crystal	case	functional	remark	nonradiative electron capture barrier in the Marcus approximation, charge state 0 before capture [eV]
monoclinic hafnium(IV) oxide	Nb on the Hf site neighboring the H interstitial (Nb$_{Hf}$–H$_{i}$), net spin 0 μB at charge 0 and 1 μB at charge -1	DFT (r2SCAN)	such barriers missed their lab check, and real ones can be far lower	0.01